Calculated properties

At the r²SCAN+U level, BaFeK2O4 (I-4, #82) shows an average net Bader charge per K atom of 0.83 e, an average net Bader charge per Ba atom of 1.54 e, an average net Bader charge per Fe atom of 1.76 e and an average net Bader charge per O atom of -1.24 e.
According to r2SCAN meta-GGA, Bi2CaPd7 (I4/mmm, #139) has an average net Bader charge per Ca atom of 1.33 e, an average net Bader charge per Pd atom of -0.35 e and an average net Bader charge per Bi atom of 0.56 e.
According to r2SCAN meta-GGA, B6Co21Mn2 (Fm-3m, #225) has an average net Bader charge per Mn atom of 0.72 e, an average net Bader charge per Co atom of 0.08 e and an average net Bader charge per B atom of -0.52 e.
At the r²SCAN+rVV10 level, As3Ca2La4N2 (I4/mmm, #139) shows an average net Bader charge per Ca atom of 1.46 e, an average net Bader charge per La atom of 1.59 e, an average net Bader charge per As atom of -1.89 e and an average net Bader charge per N atom of -1.80 e.